Simulation summary

CaCdSi2P4 [I-4, tetragonal] by r2SCANh -> calculated energy band gap 1.70 eV
Zr2InN MAX phase by r2SCAN meta-GGA -> formation energy -1.23 eV/atom
Ba7In3O2 [Cmmm] by r2SCAN+rVV10 -> bulk modulus B 35 GPa
Ti5O [C2/m], spin-orbit: if heavy by isotropic Eliashberg theory in r2SCAN -> isotropic Eliashberg T_c 0.5 K